Calculated properties

[DFT (PBE)] monoclinic hafnium molybdenum silicide (Hf3MoSi4) (Pm): DOS near EF (about ±0.2 eV) = 0.481 states/eV per atom, spin polarisation in the vicinity of the Fermi level = 6.98 %, maximum local spin moment = 0.430 μ_B
[DFT-LDA] orthorhombic titanium monosilicide (TiSi) (Cmmm): DOS near EF (about ±0.2 eV) = 0.573 states/eV per atom, mean Fermi speed = 4.633 10⁵ m/s
[DFT-LDA] monoclinic intermetallic ZrNbIr2 (Pm), fixed ZrNbNi2 cell: DOS near EF (about ±0.2 eV) = 0.585 states/eV per atom, mean Fermi speed = 4.474 10⁵ m/s
[DFT (PBEsol)] orthorhombic iron platinum boride (FePtB2) (Pmc2_1), fixed FeNiB2 cell (remark: doubtful: the average over energy may be far from the value at the Fermi level itself, and can even change the other way): DOS near EF (about ±0.2 eV) = 0.247 states/eV per atom